When substitutional La on the Ti site (La_Ti) (site 2 of 2) in D024 Pt3Ti (substitution level 1/8) is calculated with r2SCAN+SOC (remark: doubtful: it includes the strain energy of another functional's geometry), the energy of substitution is 1.1 eV. We ran HSE06 on a neutral Te vacancy defect (Va_Te) (next to 3 Cu and 1 V) in Cu6TaTe8V (space group P-4m2) (32-atom supercell, referenced to the pure elements) (remark: doubtful: it includes the strain energy of another functional's geometry) and found that its formation enthalpy is 2.9 eV. When Ge substituting for As in ZnIn2SnAs4 (space group I-42m) (1 in 16) is calculated with MACE-MPA-0 (machine-learned potential), the energy of substitution is 0.7 eV. When a thin film exposing the (010) face of ClK2N2 (~8 Å thick, indexed on the ordered crystal's axes, outermost K replaced by Na) is calculated with PBEsol, the mean NN distance is 2.033 Å, the out-of-plane distance between the outermost atoms is 6.003 Å and the separation between a replacement atom and the closest atom in the rest of the thin film is 2.478 Å. We ran r2SCAN-L on LaMgNi2Si2 (space group C2/m) and found that its N(E) within ~0.4 eV of EF is 0.599 states/eV per atom. When substitutional Si on the Al site (Si_Al) (next to 3 As and 1 P) in Al6As5P (space group C222) (substitution level 1/12) is calculated with r2SCAN, the cell parameter a is 5.667 Å, the lattice parameter b is 16.71 Å, the length of lattice vector c is 5.661 Å, the average nearest-neighbor distance at the 4-coordinate dopant site is 2.397 Å and the relative change in mean atomic volume is -0.623 %. We ran LDA on Al5GeIn6P10Sb2 (space group P3m1) (middle impurity pair) (remark: doubtful: it includes the strain energy of another functional's geometry) and found that its energy change ΔE on forming the pair from isolated defects is 0.121 eV. We ran PBEsol on substitutional Fe on the Co site (Fe_Co) (site 1 of 5) in Co4Rh (space group P-6m2) (12.5% Fe doping) and found that its N(E) within ~0.4 eV of EF is 1.240 states/eV per atom, its spin polarisation in the vicinity of the Fermi level is -25.01 %, its total magnetic moment per cell is 14.98 μ_B and its maximum spin magnetic moment on a single atom is 2.456 μ_B.